| Compound | Symmetry | Method | Result |
|---|---|---|---|
| Dy5AsS5 (010) | #12 | r²SCAN | workfunction 2.89 eV |
| ScTe3 | #164 | r²SCAN+D4 | exfoliation energy per unit area 15.4 meV/Å^2 |